Calculated properties

Within DFT (r2SCAN), Y5Pd2Te2 (space group Cmcm) is found to have a formation energy of -1.08 eV/atom.
LiSi₂N₃ (space group Cmc2₁, orthorhombic) was studied in DFT (r2SCAN), where its formation energy equals -1.32 eV/atom.
Within DFT (r2SCAN), Ni₄TmGe (space group Cmmm, orthorhombic) is found to have a formation energy of -0.51 eV/atom.
Al₅CuW₂ (space group P4/mmm, tetragonal) was studied in DFT (r2SCAN), where its formation energy equals -0.17 eV/atom.
Within DFT (r2SCAN), HfSc₂₆N₂₇ (space group Fm-3m, cubic) (without spin polarization) is found to have a formation energy of -2.19 eV/atom.
NaBaNb2O6 (space group P4/mmm) was studied in DFT (r2SCAN), where its formation energy equals -2.93 eV/atom.
Within r²SCAN+U, MgCoGe2O6 (space group C2/c) is found to have a formation energy of -2.06 eV/atom.
tricalcium phosphate (space group R-3m, rhombohedral) was studied in DFT (r2SCAN), where its formation energy equals -3.12 eV/atom. Experimentally, Ca3(PO4)2 (β, R3c) has a formation enthalpy of -4120.8 kJ/mol, or -3.2853 eV/atom (single crystal, 298 K).
Within DFT (r2SCAN), Ag2Cr2O7 (space group P-1) is found to have a formation energy of -1.38 eV/atom. In the lab, it shows a formation enthalpy of -1218 kJ/mol (298 K).
Within DFT (r2SCAN), HfV47N24 (space group Cm) is found to have a formation energy of -1.09 eV/atom.
ZnCu₂SiTe₂Se₂ (space group C2, monoclinic) was studied in hybrid DFT (HSE06), where its formation energy equals -0.41 eV/atom.
Within DFT (r2SCAN), RhNiGd (space group Imma, orthorhombic) is found to have a formation energy of -0.57 eV/atom.
Within hybrid DFT (HSE06), Ga₇MgLa₈O₂₄ (space group P-1, triclinic) is found to have a formation energy of -2.77 eV/atom.
Cd3TeSe2 (space group Imm2) was studied in DFT (r2SCAN), where its formation energy equals -0.69 eV/atom.
CdIr₂Tm₃ (space group P4/mmm, tetragonal) was studied in DFT (r2SCAN), where its formation energy equals -0.84 eV/atom.
Within vdW-DF3-opt2, beta-LiAsSe₂ is found to have a formation energy of -0.57 eV/atom.